Computed values

Task: estimate the r²SCAN+U result for K3MoSbF5 (#2).
Answer: net moment 0.00 μB per atom

Task: estimate the r²SCAN+U result for FeCrO3(PO4) (#4).
Answer: net moment 0.00 μB per atom

Task: estimate the r²SCAN result for Ni4GeAs3 (#194).
Answer: density 7.91 g/cm³, energy above competing phases 2 meV/atom, cohesive energy 4.17 eV/atom and states at Fermi level 0.45 per eV per atom

Q: What does PBE force theorem, mean field give for Cs2NiCl5 (#123) (transition: Néel)?
A: The mean-field Néel temperature by the force theorem is 257 K.